Computed values

tetragonal RbTlGa2F8 (No. 82) by r2SCAN → distance to the next valence band 1.71 eV